First-principles data

fluorinated monoclinic HfO2(001), with 7.6 bridging F per nm², surface Hf atom (bonded to 5 O and 2 F, and to F of the adsorbate; 1.3 Å below the adsorbate-free surface's top heavy atom) beside reacted NF3 (split into NO (with O from the slab, with no bond to the surface) and 3 × F (on Hf)), coverage 0.95 per nm² by PBEsol ΔSCF on r2SCAN+rVV10 geometries (remark: its lab check passed, but had no case like this; one of several forms of this termination; the surface is metastable, as it has a lower form; other products may be lower; less sure for a transition metal in a compound) -> core-level Hf 4f7/2 binding-energy shift (relative to the substrate's own line) 0.46 eV
gaseous IrCl3(NH2), name: amidotrichloroiridium by binary-encounter-Bethe (BEB) theory on G0W0 levels//ωB97X-D3(BJ) (remark: not checked against measurements) -> total electron-impact ionization cross section at 70 eV 19.3 Å², total electron-impact ionization cross section at 100 eV 18.6 Å², total electron-impact ionization cross section at 200 eV 14.6 Å², total electron-impact ionization cross section at 500 eV 8.50 Å², total electron-impact ionization cross section at 1000 eV 5.13 Å²
β-Ga2O3 (C2/m) with Ta on 8.33% of the Ga sites (3.2×10²¹ cm⁻³), periodic array of neutral dopants, site beside 6 O, at the undoped r2SCAN lattice, site symmetry m, no spin-orbit coupling by r2SCAN meta-GGA (remark: the same calculation in HSE06 missed its lab check; dopant states pin the Fermi level, so the carrier count is an estimate) -> rise of the absorption edge (undoped host with as many electrons in rigid bands) 1.579 eV, optical effective mass (undoped host with as many electrons in rigid bands) 0.528 m_e, unscreened plasma energy (undoped host with as many electrons in rigid bands) 2.36 eV
yttrium aluminum garnet (YAG), Be substituting for Al, on the 24d site with 4 O neighbours at a mean 1.77 Å, in the growth that favours it most, with chemical potentials relative to the elements of -4.85 eV for Be and -6.85 eV for Al by r2SCAN with HSE06 band edges + a polaron self-interaction correction (remark: not checked against measurements) -> formation energy with Fermi level at valence band top (charge 0) 1.80 eV
an antiparallel bilayer of MgCl2 on PtSe2 sliding from AbC AcB to AbC BaC stacking, sites lettered from the bottom, anions in capitals, strained to a common lattice by rev-vdW-DF2 (remark: not checked against measurements) -> lattice constant 3.684 Å, change in the electrostatic potential step (vacuum above minus below) -35.7 mV, switchable 2D polarization (half the magnitude of the change in the vertical dipole per area) 0.158 pC/m
gaseous ZrF(NMe2)2, name: bis(dimethylamido)fluorozirconium by G0W0@ωB97X-D3(BJ)//ωB97X-D3(BJ) (remark: not checked against measurements) -> binding energy of occupied level 19 (counted from the highest, with levels of like energy grouped) 33.4 eV, binding energy of occupied level 20 (counted from the highest, with levels of like energy grouped) 35.3 eV, binding energy of occupied level 21 (counted from the highest, with levels of like energy grouped) 36.2 eV, binding energy of occupied level 22 (counted from the highest, with levels of like energy grouped) 37.3 eV
the gas-phase silylation HfI4 + SiHCl3 → Hf(SiCl3)I3 + HI by ωB97X-D3(BJ) (remark: an atom bridges the metal and another atom in the product) -> Hf-Si distance (new bond in the first product) 2.63 Å, Hf-Si Mayer bond order (new bond in the first product) 0.79, Hirshfeld charge on the Hf in the first product 0.35 e
Na/Y co-substituted wurtzite ZnO with cation-site fractions of 16.7% Na and 16.7% Y, stress-free, one quasi-random Zn32Na8Y8O48 cell, single domain by HSE06 hybrid DFT (remark: the same calculation in r2SCAN+rVV10 missed its lab check; functionals disagree widely) -> piezoelectric constant d33,f of a clamped film (along c) 21.32 pm/V
Si(100)-(2×1) with every dimer capped by one OH and one H, the OH groups aligned on one side of the row, C atom (in a molecule with no bond to the surface; bonded to 3 H and C; one of 2 alike) of intact adsorbed iPrOH, coverage 0.85 per nm² by PBEsol ΔSCF on r2SCAN+rVV10 geometries (remark: not checked against measurements; the surface is metastable, as it has a lower form) -> core-level C 1s binding-energy shift (relative to C bonded to 3 H and C in gaseous iPrOH, a mean over 2 such atoms) -1.31 eV
Pca2_1 ZrO2 (011) slab in vacuum (8 cation layers), polar axis c, with 1 × (O replaced by 2 Cl) on each face per 38 Å² cell, faces named by its polarization as cut by PBEsol on r2SCAN+rVV10 geometries (remark: not checked against measurements; the film left that phase as it relaxed, and what it became depends on the search; the bare film is only metastable) -> energy change from the bare film (per O replaced by 2 Cl, taking up HCl and giving off H2O, negative if favorable) -2.392 eV
the reaction Mo((CH3)3CN)2Cl2* → Mo((CH3)3CN)Cl2* + (CH3)3CN* on Mo(110) precovered with 11.4 H per nm², 1.75 nm² cell by r2SCAN+rVV10//rev-vdW-DF2 (remark: the same calculation in rev-vdW-DF2 missed its lab check on clean surfaces' barriers) -> activation barrier from the adsorbed reactant 0.65 eV, energy of the transition state relative to the gas-phase reactant -4.16 eV, energy of the transition state less that on the clean surface, both relative to the gas 1.50 eV
bilayer of GaSe-type Ga2SeTe (Te-Ga-Ga-Se from the bottom) on ZrSe2 in AbC CaaC stacking, sites lettered from the bottom, anions in capitals, strained to a common lattice by HSE06-D3(BJ) on r2SCAN+rVV10 geometries (remark: not checked against measurements; sensitive to the layer spacing, which this method didn't relax) -> energy relative to AbC AbbA stacking 139.94 meV per unit cell
aqueous HF cleaving the Si-Si bond of SiH2(NH2)-SiH3 (silicon-rich nitride, cluster model), 3 further explicit waters, etchant at 1 mol/L, an alternative to the lowest path found, associative path by r2SCAN-D4/SMD//B3LYP-D4 (remark: this method missed its lab check; rough, as a constrained structure stands in for a saddle) -> Gibbs energy barrier at 25 °C (largest rise from the reactants or any minimum reached first) 103.9 kJ/mol
amorphous mixed oxide of indium, gallium and zinc in the atomic proportions 4:1:1, O atom (bonded to 3 In at 2.06 to 2.14 Å), defect-free, quenched sample 6 by r2SCAN meta-GGA (remark: such values missed their lab check; a learned potential made the glass) -> quadrupole coupling C_Q of ¹⁷O 4.06 MHz, field-gradient asymmetry η 0.21
a shorted capacitor of wurtzite Al0.67Sc0.33N (0001) between W(110) electrodes, 8 cation planes thick, ordered alloy with zigzag chains of the rarer cation, bcc W strained to fit the film, abrupt single-domain model, with 1/3 N added for each outermost cation at its top interface by TASK on r2SCAN+rVV10 geometries (remark: not checked against measurements; such voltages were far off in lab checks, mostly with the wrong sign) -> built-in voltage (top electron barrier minus bottom, at zero displacement field) 0.22 V
rutile TiO2 (P42/mnm), Pd on Ti's site, charge -1, spin 1/2, about D2h symmetry, nucleus: O with 3 Ti at 1.94 to 1.96 Å, 4.56 Å from the atom with the most spin, mean of 2 alike by HSE06 hybrid DFT -> isotropic ¹⁷O hyperfine coupling a -2.33 MHz, axial ¹⁷O hyperfine coupling b (A∥ = a + 2b) -0.90 MHz, quadrupole coupling eQVzz/h of ¹⁷O 1.50 MHz, field-gradient asymmetry η 0.49, net spin on the atom (in its Voronoi cell) 0.005 electrons, net p spin on the atom (in its PAW sphere) 0.001 electrons